[PBEsol on HSE06 geometries] monoclinic HfO2 (P21/c), Ti on Hf's site, charge +1, spin 1/2, about C1 symmetry, nucleus: Hf with 7 O at 2.03 to 2.27 Å, 2.27 Å from the atom with the most spin (remark: hardly checked against measurements for such a metal; the isotropic part lacks core polarization): isotropic ¹⁷⁷Hf hyperfine coupling a = -9.98 MHz, axial ¹⁷⁷Hf hyperfine coupling b (A∥ = a + 2b) = -0.33 MHz